DFT results

compound, symmetry, theory, density [g/cm³], energy above competing phases [meV/atom], cohesive energy [eV/atom], states at Fermi level [per eV per atom]
V5P3, "P6_3/mcm, hexagonal", r2SCAN meta-GGA, 5.81, 63, 5.04, 0.78
TaVH3, P4/nmm, r2SCAN meta-GGA, 10.14, 90, 4.09, 0.38